Simulation summary

We ran DFT-r2SCAN on Mn₃GeN (space group I4/mcm, tetragonal) and found that its formation energy is -0.39 eV/atom.
When VWMo2 (space group P4/mmm) is calculated with DFT-r2SCAN, the states at the Fermi level per eV per atom of its element (V 3d) is 0.44, the states at the Fermi level per eV per atom of its element (W 5d) is 0.25 and the states at the Fermi level per eV per atom of its element (Mo 4d) is 0.37.
We ran DFT-r2SCAN on YAgAs₂ (space group Pnma, orthorhombic) and found that its interband ε2 (3 eV) is 13 and its interband ε2 (5 eV) is 8.5.
When MnFe₂NiN (space group P4/mmm, tetragonal) is calculated with DFT-HSE06, the calculated band gap is 0.00 eV.